Formula, Theory, Remark, Result
"interface of Zn₀.₃₇₅Cd₀.₃₇₅Mg₀.₂₅Se with Cd₀.₆₂₅Mg₀.₃₇₅S₀.₅Se₀.₅, strained to InP (110)", HSE06 + spin-orbit coupling, -, electron barrier from Zn₀.₃₇₅Cd₀.₃₇₅Mg₀.₂₅Se into Cd₀.₆₂₅Mg₀.₃₇₅S₀.₅Se₀.₅ -0.063 eV; hole barrier from Zn₀.₃₇₅Cd₀.₃₇₅Mg₀.₂₅Se into Cd₀.₆₂₅Mg₀.₃₇₅S₀.₅Se₀.₅ 0.310 eV; calculated Eg(Zn₀.₃₇₅Cd₀.₃₇₅Mg₀.₂₅Se) 2.127 eV; calculated Eg(Cd₀.₆₂₅Mg₀.₃₇₅S₀.₅Se₀.₅) 2.374 eV
"interface of PbTi₀.₅Zr₀.₅O₃ with Ag₀.₅K₀.₅NbO₃, strained to PbSnO₃ (001)", a dielectric-dependent hybrid + spin-orbit coupling, this method failed a lab check: barrier for electrons, electron barrier from PbTi0.5Zr0.5O3 into Ag0.5K0.5NbO3 -0.992 eV
In0.5Al0.5As/Al0.4375Ga0.5625As0.0625Sb0.9375 on AlAs0.1875Sb0.8125(001), HSE06 + spin-orbit coupling, -, electron barrier from In₀.₅Al₀.₅As into Al₀.₄₃₇₅Ga₀.₅₆₂₅As₀.₀₆₂₅Sb₀.₉₃₇₅ 0.643 eV; hole barrier from In₀.₅Al₀.₅As into Al₀.₄₃₇₅Ga₀.₅₆₂₅As₀.₀₆₂₅Sb₀.₉₃₇₅ -0.561 eV; calculated Eg(In₀.₅Al₀.₅As) 1.060 eV; calculated Eg(Al₀.₄₃₇₅Ga₀.₅₆₂₅As₀.₀₆₂₅Sb₀.₉₃₇₅) 1.142 eV
"interface of PbGe₀.₂₅Ti₀.₇₅O₃ with BiSc₀.₇₅Al₀.₂₅O₃, strained to SrTiO₃ (001)", a dielectric-dependent hybrid + spin-orbit coupling, this method failed a lab check: barrier for electrons, electron barrier from PbGe0.25Ti0.75O3 into BiSc0.75Al0.25O3 0.906 eV
"interface of GaSb with Al₀.₈₇₅In₀.₁₂₅Sb, strained to GaSb (001)", HSE06 + spin-orbit coupling, -, electron barrier from GaSb into Al0.875In0.125Sb 0.429 eV; hole barrier from GaSb into Al0.875In0.125Sb 0.334 eV; calculated Eg(GaSb) 0.589 eV; calculated Eg(In₀.₁₂₅Al₀.₈₇₅Sb) 1.352 eV
CdS0.75Te0.25/AlAs0.1875Sb0.8125 on AlAs0.1875Sb0.8125(110), HSE06 + spin-orbit coupling, this method failed a lab check: barrier for electrons, electron barrier from CdS₀.₇₅Te₀.₂₅ into AlAs₀.₁₈₇₅Sb₀.₈₁₂₅ 1.110 eV
"interface of Al₀.₈₇₅Ga₀.₁₂₅As₀.₇₅P₀.₂₅ with GaAs, strained to GaAs (001)", HSE06 + spin-orbit coupling, -, electron barrier from Al₀.₈₇₅Ga₀.₁₂₅As₀.₇₅P₀.₂₅ into GaAs -0.035 eV; hole barrier from Al₀.₈₇₅Ga₀.₁₂₅As₀.₇₅P₀.₂₅ into GaAs -0.592 eV; calculated Eg(Al₀.₈₇₅Ga₀.₁₂₅As₀.₇₅P₀.₂₅) 1.932 eV; calculated Eg(GaAs) 1.304 eV
"interface of SrTiO3 with Bi0.5Y0.5GaO3, strained to Bi0.5Y0.5GaO3 (001)", a dielectric-dependent hybrid + spin-orbit coupling, this method failed a lab check: barrier for electrons, electron barrier from SrTiO3 into Bi0.5Y0.5GaO3 1.488 eV